First-principles data

Calculations on NaInHfF6 (space group P312, trigonal) (+1% (10-10) biaxial strain) with PET-MAD-S 1.6 (machine-learned potential) yield a cell volume per atom of 18.5 Å³/atom.

With r2SCAN meta-GGA, we obtain for CuInSi2O6 (space group R3, rhombohedral) a formation enthalpy of -2.19 eV atom⁻¹.

Calculations on CrTi5MoN7 (space group R3m, rhombohedral) with HSE06 hybrid DFT yield a maximum atom-resolved spin moment of 2.422 Bohr magnetons.

With mBJ, we obtain for Au4InGaAl2S8 (space group Amm2) a median optical transition energy of 6.247 eV.

With GGA-PBEsol, we obtain for LiMgIr8Zn2Ga4 (space group I4/mmm, tetragonal) a computed energy gap of 0.00 eV.

With HSEsol+SOC, we obtain for ThBi (space group Imma, orthorhombic) a density of electronic states g(E) within roughly 0.4 eV on either side of the Fermi level of 0.792 states/eV per atom.

Calculations on Te2BiAsCl2 (space group Cm) with DFT-LDA (remark: doubtful: it includes the strain energy of another functional's geometry) yield a formation enthalpy of -0.55 eV atom⁻¹.

With r2SCAN meta-GGA, we obtain for Li8SnGeO8 (space group Amm2) (+3% shear strain between [010] and [001]) a ⟨d_NN⟩ of 1.880 Å, a smallest first-neighbour distance of germanium of 1.769 Å and a d_max from Ge to its first coordination shell of 1.783 Å.